Simulation summary

Ra2HfSnO6 (space group #225)
functional: DFT (r2SCAN)
m_e*: 0.35 m₀

TiFeSi (space group Pnma)
functional: r2SCAN+SOC
magnetic anisotropy energy density: 0.48 MJ/m³
magnetic anisotropy energy (MAE): 0.12 meV per magnetic atom
magnetic anisotropy field H_K: 2.1 T
κ (magnetic hardness): 1.34
BH_max limit: 66 kJ/m³
spin magnetization μ₀M: 0.58 T

LaCmPo6 (space group #38)
functional: r2SCAN+rVV10
E_form: -0.9 eV atom⁻¹

C3H3CuN2 (space group #14)
functional: hybrid DFT (HSE06)
calculated band gap: 3.9 eV

RbLi2CeBr6 (space group #148)
functional: hybrid DFT (HSE06)
calculated band gap: 4.8 eV

Rb2SbOF5 (space group #107)
functional: DFT (r2SCAN)
ab-plane effective electron mass: 0.80 m₀
electron m* (∥ c): 0.74 m₀

Sc5AsTe5 (space group C2/m)
functional: r2SCAN+rVV10
Sc 3d electron count per atom (filled states): 1.8
band center ε_3d − E_F of occupied Sc states: -3.03 eV
As 4s electron count per atom (filled states): 1.6
band center ε_4s − E_F of occupied As states: -11.46 eV
As 4p electron count per atom (filled states): 4.1
band center ε_4p − E_F of occupied As states: -3.41 eV

RbZn(HSeO3)2Br (space group P2/c)
functional: DFT (r2SCAN)
effective electron mass along a*: 1.1 m₀
electron effective mass along b: 1.4 m₀
electron m* (∥ c): 1.7 m₀

FeAl2Cl8 (space group #12)
functional: r2SCAN+U+rVV10
d_NN(Al–Cl): 2.09 Å
d_NN(Fe–Cl): 2.49 Å

Zn2In2Sn (space group P4/mbm)
functional: DFT (r2SCAN)
Zn 3d electron count per atom (filled states): 10
band center ε_3d − E_F of occupied Zn states: -7.73 eV
In 5s electron count per atom (filled states): 1.6
band center ε_5s − E_F of occupied In states: -4.65 eV
In 5p electron count per atom (filled states): 2.1
band center ε_5p − E_F of occupied In states: -3.74 eV

C18H24I2 (space group #2)
functional: r2SCAN+rVV10
E_form: -0.1 eV atom⁻¹

CaMnTeO6 (space group #149)
functional: r2SCAN+U
shear modulus G: 61.0 GPa
Young's modulus: 156 GPa
Poisson's ratio σ: 0.28
ρ: 4.74 g/cm3
incompressibility K: 106 GPa
universal elastic anisotropy index: 0.85

C10H9Cl4N3Pt (space group #11)
functional: r2SCAN+rVV10
d_NN(N–H): 1.02 Å
d_NN(C–H): 1.08 Å
d_NN(C–N): 1.35 Å
d_NN(Pt–N): 2.05 Å
d_NN(Pt–Cl): 2.33 Å

C2H6Br2SSe (space group P21/c)
functional: r2SCAN+rVV10
energy above hull (E_hull): 8 meV/atom
cohesive energy E_c: 3.38 eV atom⁻¹
ρ: 2.81 g/cm3

CaPd6Bi (space group #123)
functional: DFT (r2SCAN)
Ca 3d projected DOS at the Fermi level (states/eV per Ca atom): 0.089
Pd 4d projected DOS at the Fermi level (states/eV per Pd atom): 0.15
Bi 6s projected DOS at the Fermi level (states/eV per Bi atom): 0.018
Bi 6p projected DOS at the Fermi level (states/eV per Bi atom): 0.30

RhAu2Sn4 (space group #12)
functional: DFT (r2SCAN)
Rh 4d electron count per atom (filled states): 8.5
band center ε_4d − E_F of occupied Rh states: -2.60 eV
Au 5d electron count per atom (filled states): 9.6
band center ε_5d − E_F of occupied Au states: -5.12 eV
Sn 5s electron count per atom (filled states): 1.6
band center ε_5s − E_F of occupied Sn states: -7.19 eV